First-principles data

Sr2ZnGe2OS6 [P-421m, #113] by r²SCAN + SOC → valence spin splitting 0.00 meV, conduction spin splitting 0.00 meV